DFT (r2SCAN) predicts that AlHfBO₅ in P2₁/c has an E_f of -3.2 eV/atom. DFT (r2SCAN) gives Sr₂AuGaS₄ in C2/m (without spin polarization) an E_f of -1.5 eV/atom. r²SCAN+U predicts that CoO₂ in I-42d has an E_f of -0.6 eV/atom. r²SCAN+rVV10 gives AgSnTe₃ in R3m an E_f of -0.1 eV/atom. DFT (r2SCAN) gives Hf₅Fe₂Cu in P4mm an E_f of -0.1 eV/atom. DFT (r2SCAN) predicts that TiMn₄Co₈Si₃ in Pm-3m has an E_f of -0.4 eV/atom. r²SCAN+U gives PtCrO₂ in R-3m an E_f of -1.7 eV/atom. r²SCAN+rVV10 gives NbSn₂Bi in Fmmm an E_f of 0.1 eV/atom. r²SCAN+rVV10 gives Cu₅AgP₂ in P4/nmm an E_f of -0.1 eV/atom. DFT (r2SCAN) gives Ag₃InHfO₅ in P2₁/m an E_f of -1.5 eV/atom. DFT (r2SCAN) gives W₉C in Pmmn an E_f of 0.1 eV/atom. DFT (r2SCAN) predicts that Y2Si3O3N4 in P-421m has an E_f of -2.3 eV/atom. r²SCAN+U gives Ni₂ZrO₄ in P-4m2 an E_f of -2.3 eV/atom. r²SCAN+rVV10 gives OsTe₂Cl₁₂ in P-1 an E_f of -0.8 eV/atom. r²SCAN+U+rVV10 predicts that Tl3FeI5 in Ibam has an E_f of -0.6 eV/atom. DFT (r2SCAN) predicts that MgB₂C₂ in Pnnm has an E_f of 0.4 eV/atom. DFT (r2SCAN) gives LiZnP in P6₃/mmc an E_f of -0.5 eV/atom. DFT (r2SCAN) gives Ti₉V₂Co₂NiC₁₁ in P4/mmm an E_f of -0.8 eV/atom. DFT (r2SCAN) gives Mg2Ni6Ga5 in Pm-3 an E_f of -0.4 eV/atom. DFT (r2SCAN) gives RbAgSnBi₂ in I4mm an E_f of -0.2 eV/atom. r²SCAN+rVV10 predicts that cubic ZrO₂ has an E_f of -3.8 eV/atom. As measured, ZrO2 (monoclinic, P21/c) has a formation enthalpy of -1094.3 kJ/mol (298 K). r²SCAN+U predicts that Cu₂VO₃ in P-1 has an E_f of -1.5 eV/atom. r²SCAN+rVV10 gives AlCrGeSe₅ in P2₁/c an E_f of -0.7 eV/atom. r²SCAN+rVV10 predicts that Na₂AuAs in Cmcm has an E_f of -0.6 eV/atom.